Calculated properties

Calculations on a surface O atom (bonded to 2 Hf, and to Mo of the adsorbate; 0.1 Å above the adsorbate-free surface's top heavy atom) beside intact adsorbed MoOCl4 on clean m-HfO₂(1̄11) (0.76 nm⁻² coverage) with r2SCAN+rVV10 yield a shortest bond length O-Hf of 2.18 Å, a longest bond length O-Hf of 2.32 Å and a bond length O-Mo (to the adsorbate) of 1.84 Å.

With RPBE//rev-vdW-DF2, we obtain for the reaction BH2OC(CH3)(CHC(CH3)(O))* → BHOC(CH3)(CHC(CH3)(O))* + H* on Mo(321) (remark: a lower, chelated state may have been missed) an activation barrier from the adsorbed reactant of 0.34 eV.

With optB88-vdW//rev-vdW-DF2, we obtain for the SiHCl₃* → SiHCl₂* + Cl* step on Si-terminated CoSi₂(111) at a 1,4-diisopropyl-1,4-diazabutadiene (iPr-dad) precoverage of 0.7 nm⁻² (1.49 nm² cell, iPr-dad: 1,4-diisopropyl-1,4-diazabutadiene) (remark: not checked against measurements) a reaction energy (each species adsorbed separately) of -0.86 eV.

With RPBE//rev-vdW-DF2, we obtain for SiHCl₂ adsorbed on the mixed cobalt/silicon-terminated (100) face of CoSi already covered with 3.4 CO species per square nanometer (1.17 nm² surface supercell) (remark: the same calculation in rev-vdW-DF2 missed its lab check on clean surfaces) a formation energy (against HCl(g), SiH4(g) and H2(g)) of -1.83 eV and a change in adsorption energy from the clean surface (positive if weaker) of 0.18 eV.

Calculations on an O atom (bonded to 1 H at 0.98 Å and 2 Al at 1.78 to 1.94 Å; bonded to the added H; 1.1 Å into the amorphous Al2O3 from the interface) at a regular Sn-Al bond with added H (charge +1; 0.3 Å into the SnO from the interface) in a stack of amorphous-Al₂O₃/SnO(001) stack with r2SCAN ΔSCF on HSE06+D3(BJ) geometries (remark: atoms' shifts narrowly missed their lab check; one small model of the interface; the passivant doesn't stay bonded at the defect; the named bond stays whole, and another breaks) yield a core-level O 1s binding-energy shift (relative to the same atom without the defect) of 1.82 eV.

Calculations on the etch step (*N)2(*NH)SiH + HF(g) + H2O(g) → (*N)2SiHF···*NH2 + H2O(g) (HF adding across the Si-N back bond (to *NH), with H2O as the proton's relay) on β-Si₃N₄(0001) with 6.0 NH and 6.0 Si-H per nm² (1.50 nm² supercell) with HSE06-D3(BJ)//r2SCAN+rVV10 with a ωB97M-V cluster correction (remark: r2SCAN+rVV10 missed its lab check on barriers; a lower path may exist) yield an activation barrier (from the adsorbed state) of 1.27 eV, a transition-state energy (relative to the separated reactants) of 0.35 eV and a reverse barrier (from the adsorbed products) of 0.65 eV.

With r2SCAN ΔSCF on HSE06 geometries, we obtain for a Si atom (bonded to 3 O at 1.66 to 1.70 Å and 1 Zr at 2.88 Å; 1.4 Å from the defect's centre; 0.9 Å into the amorphous SiO2 from the interface) at an O vacancy (charge 0; 0.3 Å into the amorphous Hf0.5Zr0.5O2 from the interface) in a stack of non-crystalline Hf₀.₅Zr₀.₅O₂ layer over a non-crystalline SiO₂ underlayer (remark: atoms' shifts narrowly missed their lab check; one small model of the interface; the frozen core made Si's shifts 12% too large in test molecules) a core-level Si 2p binding-energy shift (relative to the mean line inside the amorphous SiO2 without the defect) of -1.85 eV.

With HSE06 on r2SCAN+rVV10 geometries, we obtain for a free-standing (100) film of 6 cation layers cut from cubic (fluorite, Fm-3m) CeO2 (with 1 × (O replaced by NH) on each face per 29 Å² cell) (remark: not checked against measurements) a surface energy (mean of both faces, relative to the crystal and free NH3 and H2O at 0 K) of 2.2 J/m², an energy relative to the bulk cubic (fluorite, Fm-3m) phase and free NH3 and H2O at 0 K of 672.7 meV per cation and an energy change from the bare film (per O replaced by NH, taking up NH3 and giving off H2O, negative if favorable) of 1.219 eV.

With HSE06 hybrid DFT, we obtain for the N–Nb complex (N_O–Nb_Zr) in monoclinic zirconia (charge +1, spin 1/2, on the O site with 3 Zr at a mean 2.09 Å, about C1 symmetry, nucleus: Nb with 6 O at 1.91 to 2.23 Å and 1 N at 2.02 Å, part of the defect, 2.02 Å from the atom with the most spin) (remark: transition-metal guests' couplings missed their lab check; this charge is never the stable one) a principal ⁹³Nb hyperfine value (smallest in size) of -40.9 MHz, a principal ⁹³Nb hyperfine value (middle in size) of -45.6 MHz, a principal ⁹³Nb hyperfine value (largest in size) of -52.0 MHz and a core-polarization part of the isotropic ⁹³Nb hyperfine coupling of 1.49 MHz.

Calculations on the C–C complex (C_O–C_O) in alpha-alumina (R3̄c) (charge -1, spin 1/2, about C1 symmetry, nucleus: C with 1 C at 1.59 Å and 3 Al at 1.94 to 1.99 Å, part of the defect and with the most spin) with DD-PBE0 on HSE06 geometries yield an isotropic ¹³C hyperfine coupling a of 55.1 MHz, an axial ¹³C hyperfine coupling b (A∥ = a + 2b) of 50.5 MHz and a net spin on the atom (in its Voronoi cell) of 0.536 electrons.

Calculations on a Cr dopant on a Si site in 3C-silicon carbide (charge state +1, 1 unpaired electron) with r2SCAN + T-matrix (remark: not checked against measurements; the defect's scattering is probably a little low; a charged defect's resonance can depend on the cell's size; leaves out scattering by the defect's spin or reorientation) yield a lowest resonant phonon-scattering frequency (sharp or broad, from the scattering phase shifts) of 7.1 THz.

Calculations on a Ge vacancy near the GeO₂/Ge(001) interface (depth 8.4 Å in Ge (interface 2), site coordinated by 4 Ge) with r2SCAN meta-GGA (remark: one site in one model; shallow levels aren't counted) yield a stable charge across the gap of Ge of -2 e.

Calculations on a Ga atom (bonded to 4 O; 2.31 Å from the defect) at interstitial H (charge -1; as a hydroxyl; nearest metals Ga at 2.3 Å, Zn at 2.5 Å, Zn at 3.0 Å, In at 3.2 Å and Zn at 3.4 Å) in amorphous In-Ga-Zn oxide (In:Ga:Zn = 1:3:2) with LAK on r2SCAN geometries (remark: such values missed their lab check; a learned potential made the glass; metals trap two of the electrons, and in HSE06 such forms are almost never as stable as charge +1) yield a quadrupole coupling C_Q of ⁷¹Ga of 6.1 MHz.

Calculations on the reaction O-SiH2(OH)* + H2O → O-SiH(OH)2* + H2 (co-reactant's ligand exchange; following O-H* + SiH2(NEt2)2 → O-SiH2(NEt2)* + HNEt2 and then O-SiH2(NEt2)* + H2O → O-SiH2(OH)* + HNEt2; the grafted Si is bonded to one O of the surface) on α-cristobalite SiO₂(101) at a hydroxyl coverage of 4.9 nm⁻² (one OH per silanol Si) (1.63 nm² surface cell) with r2SCAN+rVV10 (remark: charges from the smooth valence density) yield a Bader charge of the reacting Si atom at the transition state of 3.03 e.

With transition-state theory on r2SCAN+rVV10, we obtain for the reaction Al-N + H2 → Al-H + H-N of one molecule with one Al-N bond in amorphous Al3O3N (at one 1.92 Å bond picked for a low transition state, with the attacked Al bonded to 1 O and 3 N, and the leaving N to 4 Al at angles of 101°, 106° and 133° to the bond) (remark: not checked against measurements; a learned potential made the glass; other bonds change too; no tunnelling or back reaction) a log10 of the prefactor in s⁻¹ (including the zero-point term, 25 °C) of 12.7, a log10 of the prefactor in s⁻¹ (including the zero-point term, 400 °C) of 12.6 and a log10 of the prefactor in s⁻¹ (including the zero-point term, 900 °C) of 12.4.

With r2SCAN on HSE06 geometries, we obtain for the Li–vacancy complex (Li_Zn–V_O) in wurtzite zinc oxide (charge 0, spin 1/2, about Cs symmetry, nucleus: Zn with 3 O at 1.94 to 1.95 Å, with the most spin, mean of 2 alike) (remark: this charge is never the stable one; the isotropic part lacks core polarization) an isotropic ⁶⁷Zn hyperfine coupling a of 117 MHz and an axial ⁶⁷Zn hyperfine coupling b (A∥ = a + 2b) of 6.83 MHz.